Computed values

W3Se2Te4 (P-6m2), neutral Te vacancy (site 1 of 2), 36-atom cell, from the pure elements by PBEsol (remark: doubtful: it includes the strain energy of another functional's geometry) -> formation energy 2.3 eV
Mg₃Y₂Co₂ (Cmmm, no. 65), neutral Y vacancy, 35-atom cell, from the pure elements by r2SCAN (remark: doubtful: the cells may be in different spin or electronic states, so their differences needn't come from the stated change) -> formation energy 1.7 eV
CsLiTlBi (R3m), neutral Bi interstitial, 32-atom cell, from the pure elements by r2SCAN+SOC (remark: doubtful: it includes the strain energy of another functional's geometry) -> formation energy 0.6 eV
Zr₅BSn₃ (P6₃/mcm, no. 193), neutral Sn vacancy, 36-atom cell, from the pure elements by r2SCAN+SOC -> formation energy 3.7 eV
Ca₃Ru₄Ge₄ (I-43m, no. 217), neutral Ru vacancy, 44-atom cell, from the pure elements by HSE06 (remark: doubtful: it includes the strain energy of another functional's geometry) -> formation energy 1.2 eV
Sc2Rh4Pt2B (I4/mmm), neutral Pt vacancy, 36-atom cell, from the pure elements by r2SCAN+SOC (remark: doubtful: it includes the strain energy of another functional's geometry) -> formation energy 2.6 eV
K₂SrZn₂S₄ (C2/m, no. 12), neutral Sr self-interstitial, 27-atom cell, from the pure elements by HSE06 (remark: doubtful: it includes the strain energy of another functional's geometry) -> formation energy 1.0 eV
Mo₂Ir₃Rh₃ (P-6m2, no. 187), neutral Mo-on-Ir antisite defect, 24-atom cell, from the pure elements by BEEF-vdW (remark: doubtful: it includes the strain energy of another functional's geometry) -> formation energy 0.2 eV
Ba₂Ag₃ZnAl₄ (P-4m2, no. 115), neutral Al vacancy (site 2 of 3), 40-atom cell, from the pure elements by PBEsol -> formation energy 1.0 eV
TaTi5C4Si2 (P-3m1), neutral Ta vacancy, 48-atom cell, from the pure elements by PET-MAD-S 1.6 (machine-learned potential) -> formation energy 6.1 eV
Ag₄Cu (I4/mmm, no. 139), neutral Ag vacancy (next to 8 Ag and 4 Cu), 25-atom cell, Cu-rich by SevenNet-l3i5 (machine-learned potential) -> formation energy 1.0 eV
Mg₃Hf₃Zr (P6₃/m, no. 176), neutral Zr-on-Mg antisite defect, 28-atom cell, from the pure elements by r2SCAN -> formation energy -0.1 eV
Sc₄Pd₂AgGa (R-3m, no. 166), neutral Ag-on-Sc antisite defect (14-fold site), 32-atom cell, from the pure elements by PBEsol -> formation energy 0.7 eV
ordered InP₀.₅Sb₀.₅ (P1, no. 1), neutral P vacancy (site 1 of 2), 36-atom cell, from the pure elements by MACE-MPA-0 (machine-learned potential) -> formation energy 1.3 eV
Ir₂HgO₆ (P-31m, no. 162), neutral Ir self-interstitial, 27-atom cell, from the pure elements by PBEsol (remark: doubtful) -> formation energy 0.8 eV
Hf2Nb2CN3 (P4/mmm), neutral Hf-on-Nb antisite, 32-atom cell, from the pure elements by GAM (remark: doubtful: it includes the strain energy of another functional's geometry) -> formation energy -1.4 eV